Computed values

a shorted capacitor of polar (Pca21) Hf0.5Zr0.5O2 (111) between Ru(0001) electrodes, 6 cation planes thick, ordered alloy, hcp Ru strained to fit the film, abrupt single-domain model, polarization counted from cubic fluorite, with 1/2 O removed and 1/2 N added for each outermost cation at its top interface, polarized toward the top interface, at the interface that the polarization points away from by r2SCAN+rVV10 (remark: not checked against measurements) -> N_contacts/A for Hf(film)–Ru(electrode) 15.5 per nm², shortest distance from a film hafnium atom to an electrode ruthenium atom 2.99 Å, mean contact distance d(Hf_film–Ru_electrode) 3.42 Å